Crystal	Symmetry	Method	Formation energy [eV per atom]
CoIr2W	I4/mmm	PBEsol	-0.22